First-principles data

* RuCp2 adsorbed on fluorinated β-Ga2O3(010), with 2.9 terminal F and 8.7 bridging F per nm², molecular adsorption, coverage 0.73 nm⁻²: r²SCAN+rVV10 (remark: the surface is metastable, as it has a lower form; a bond of the surface opens) adsorbate charge state from Bader charge analysis (net charge, electron gain negative) 0.68 e, vacuum level shift ΔE<sub>vac</sub> due to adsorption -1.76 eV
* Co(0001) with adsorbed H<sub>2</sub> and no other surface species or termination layer, molecular adsorption, coverage 1.19 nm⁻²: r²SCAN+rVV10 (remark: partly dissociated, with a bond stretched by over 18%; at best metastable, as a reacted form is lower in r2SCAN+rVV10) adsorbate charge state from Bader charge analysis (net charge, electron gain negative) -0.08 e, work function shift upon adsorption -0.30 eV, absolute Hirshfeld spin moment of the adsorbate 0.04 μ_B
* SiCH3 adsorbed on Mo/Si-terminated tetragonal MoSi2(110): rev-vdW-DF2 sum of net atomic Bader charges over the adsorbate -0.16 e, change in work function due to adsorption of one adsorbate per 1.25 nm² -0.25 eV, wavenumber of the stiffest harmonic adsorbate mode 3034 cm-1
* TiCp(NMe2)3 adsorbed on hydroxylated α-Al2O3(0001), with 15.3 bridging OH per nm², molecular adsorption, coverage 0.73 nm⁻²: r²SCAN+rVV10 adsorbate charge state from Bader charge analysis (net charge, electron gain negative) 0.02 e, vacuum level shift ΔE<sub>vac</sub> due to adsorption -0.01 eV